DFT results

PBE0-D3(BJ)//ωB97X-D3(BJ) predicts that the gas-phase dissociative electron attachment e⁻ + GeCl(NMe2)2 → GeCl(NMe2)⁻ + NMe2 (remark: not checked against measurements) has a thermochemical threshold energy at 0 K of 0.34 eV.
DFT (r2SCAN) predicts that an O vacancy holding one H (charge 0; as H on metal; the missing O was bonded to 3 Ga; nearest metals Ga at 1.5 Å, Ga at 2.0 Å, Ga at 2.7 Å, Zn at 2.8 Å and Zn at 3.4 Å) in Ga-Zn-O in the amorphous phase (Ga:Zn at. ratio 2:1) (remark: not checked against measurements; a learned potential made the glass; this form is never the stable one in HSE06) has a standard deviation of the whole ESR pattern from In, Ga and H hyperfine splittings of 42.4 mT, a standard deviation of the whole ESR pattern from In, Ga and H hyperfine splittings (without the nucleus that adds most) of 4.4 mT and a participation ratio of the spin (as a share of a cell of about 170 atoms) of 0.041.
HISS + transition-state theory with r2SCAN prefactors predicts that an O vacancy holding one H in amorphous In-Zn oxide (In:Zn = 1:5) (mean over sites) (remark: a learned potential made the glass; not checked against measurements) has a log10 of the lowest-barrier hop's rate per second (charge +1, H moves among the metals, at 100 °C) of -4.1, a log10 of the lowest-barrier hop's rate per second (charge +1, H moves among the metals, at 250 °C) of 0.9 and a log10 of the lowest-barrier hop's rate per second (charge +1, H moves among the metals, at 400 °C) of 3.6.
DFT (r2SCAN) gives O-site F in amorphous In-Zn mixed oxide ([In]:[Zn] = 2:1) (remark: a learned potential made the glass; not checked against measurements) a standard deviation over sites of the reaction energy of filling the O vacancy (from ½F2, charge +2 when empty and +1 when filled, Fermi level at the conduction band minimum) of 0.57 eV.
r2SCAN + T-matrix and Boltzmann transport gives Re at a substitutional site in diamond-cubic germanium (Fd-3m, cubic) (charge state -1, free-carrier scattering neglected, defect concentration 1 × 10²⁰ cm⁻³) (remark: this method missed its lab check on dopants that give free carriers) a lattice thermal conductivity at 300 K (with only the defect's mass change) of 40.9 W/(m K) and a lattice thermal conductivity at 300 K (with only the defect's force-constant change) of 48.9 W/(m K).
DFT (r2SCAN) gives Ge-doped tetragonal ZrO2 (P42/nmc) with 6.25% of the cation sites substituted (on a (111) polar-phase template at +1% epitaxial strain, in its own energetically favored orientation, one Zr30Ge2O64 quasirandom configuration) (remark: the same calculation in r2SCAN+rVV10 missed its lab check) an energy relative to the polar Pca21 film of -12.4 meV per formula unit.
rev-vdW-DF2 with spin-orbit coupling gives the AbA BcB AbA BcB polytype of 4-layer WSe2 (sites labeled bottom to top, uppercase for anions, carriers induced equally by top and bottom gates, Fermi-Dirac occupations at 300 K, frozen geometry) (remark: not checked against measurements) a share of the carriers on layer 3 from the bottom with 1×10¹³ electrons per cm² of 0.37, a share of the carriers on layer 4 from the bottom with 1×10¹³ electrons per cm² of 0.16, a share of the carriers on layer 1 from the bottom with 3×10¹³ electrons per cm² of 0.25, a share of the carriers on layer 2 from the bottom with 3×10¹³ electrons per cm² of 0.24, a share of the carriers on layer 3 from the bottom with 3×10¹³ electrons per cm² of 0.31 and a share of the carriers on layer 4 from the bottom with 3×10¹³ electrons per cm² of 0.20.
PBEsol + defect scattering theory predicts that the P interstitial in ruthenium metal (P6_3/mmc, hexagonal) has a residual resistivity in the dilute limit (averaged over directions) of 7.14 μΩ cm per at.%.
HSE06 (relaxed in HSE06) predicts that self-trapped holes (a peroxide at charge +2) in amorphous In-Ga-Zn oxide (In:Ga:Zn = 2:1:1) (on atoms within a few Å of an O site at the top of the valence band, originally bonded to Ga at 1.88 Å, Zn at 1.88 Å, Zn at 1.91 Å, Fermi level at the conduction band minimum, against the perfect film) (remark: a learned potential made the glass; not checked against measurements, and a related check on crystals missed; one site in one model) has a formation energy (charge +2) of 3.20 eV and a formation energy (charge +1) of 1.82 eV.
PBEsol ΔSCF on r2SCAN+rVV10 geometries gives a surface Al atom (bonded to 6 Ni and 2 Al, and to O of the adsorbate; 0.2 Å above the adsorbate-free surface's top heavy atom) beside reacted MoOCl4 (split into Cl3MoO (on Al and Ni) and Cl (on Al and Ni)) on bare NiAl(110) (coverage 1.08 per nm²) (remark: its lab check passed, but had no case like this; other products may be lower) a core-level Al 2p3/2 binding-energy shift (relative to the substrate's own line) of 0.49 eV.
LC-ωPBE-D3(BJ)/SMD//B3LYP-D4 gives the solution-phase reaction SiF3(OSiH3) + H3PO4 → SiF3(OP(O)(OH)2) + SiH3(OH) (solvent: water) (solutes in molecular (undissociated) form, 1 M in pure water, implicit solvation only) (remark: checked against only a few measurements) a Gibbs energy of reaction at 25 °C of 26.6 kJ/mol.
rev-vdW-DF2 gives Cl adatom layer on the (211) face of rhodium (1.07 nm² surface supercell) (remark: the surface itself rearranges) a work function (11.2 per nm²) of 6.29 eV, a mean Bader charge per adsorbate (11.2 per nm²) of -0.32 e, a work function (12.2 per nm²) of 6.69 eV, a mean Bader charge per adsorbate (12.2 per nm²) of -0.31 e, a work function (13.1 per nm²) of 6.22 eV and a mean Bader charge per adsorbate (13.1 per nm²) of -0.31 e.
hybrid DFT (HSE06) predicts that oxygen vacancy in amorphous mixed In–Ga oxide, metal ratio In:Ga = 2:1 (average of 5 O sites with 4 nearest-neighbor In) (remark: a learned potential made the glass; probably too shallow; leaves out levels buried in the valence band; some of its traps are shallow in r2SCAN, and may ionise in a larger cell) has a filled Kohn-Sham defect level relative to the conduction band minimum (charge 0) of -0.91 eV.
r2SCAN+rVV10 gives the reaction [C5H6N]* + Ru(tmm)(CO)3 → [C5H6N]Ru(tmm)(CO)2* + CO (Ru(tmm)(CO)3 = tricarbonyl(trimethylenemethane)ruthenium) at a full inhibitor layer of pyridine (bound by pyridine + H* → C5H6N*; 1.4 per nm²), less one molecule per cell, on amorphous TiO2 with 4.1 OH per nm² (1.46 nm² cell) (remark: not checked against measurements; an unconfirmed saddle; one patch of a glass that a learned potential made) a transition-state energy (relative to the separated reactants) of 1.43 eV and an activation barrier (from the adsorbed state) of 2.12 eV.
PBEsol on HSE06 geometries predicts that Al replacing Zn next to the Zn vacancy in indium gallium zinc oxide (P2/m, monoclinic) (Ga and Zn ordered in rows, charge 0, spin 1/2, about C1 symmetry, nucleus: Al with 5 O at 1.81 to 1.98 Å, part of the defect, 4.08 Å from the atom with the most spin) (remark: this charge is never the stable one; the isotropic part lacks core polarization) has an isotropic ²⁷Al hyperfine coupling a of -0.28 MHz and an axial ²⁷Al hyperfine coupling b (A∥ = a + 2b) of 0.19 MHz.
ωB97M-V//ωB97X-D3(BJ) gives dissociative ionization of gaseous TeHI into TeI + H⁺ + 2 e⁻ by electron impact (remark: not checked against measurements) a thermochemical threshold energy at 0 K of 15.95 eV.